We ran HSE06-D3(BJ)//r²SCAN+rVV10 on the reaction Ge2H6(g) → GeH3* + GeH3* (dissociative adsorption; the two halves go to facing atoms of two dimer rows) at whichever two nearby dimer atoms give the lowest path (bare Si and bare Si) on clean Si(001)-2×1, strained by +3.0% in its plane (2.51 nm² cell) (remark: not checked against measurements) and found that its adsorption energy before reaction, E(adsorbed) − E(separated) is -0.90 eV and its energy of reaction from isolated reactants to product, at the best site identified is -2.75 eV. We ran HSE06-D3(BJ)//r²SCAN+rVV10 with a CCSD(T) cluster correction on the etch step (*O)3Si(SH) + HF(g) → (*O)3SiF + H2S(g) (HF replacing SH) on hydroxylated α-cristobalite SiO<sub>2</sub>(101) (4.9 OH/nm², single silanols) (periodic slab with a lateral area of 1.63 nm²) (remark: not checked against measurements) and found that its E<sub>ads</sub> = E(surface + reactant) − E(surface) − E(reactant) is -0.41 eV, its net energy change from isolated reactants to isolated products is -0.74 eV, its reaction energy ΔE<sub>r</sub> (free reactants to adsorbed products, desorption excluded) is -1.03 eV and its desorption energy E<sub>des</sub> of the volatile product is 0.29 eV.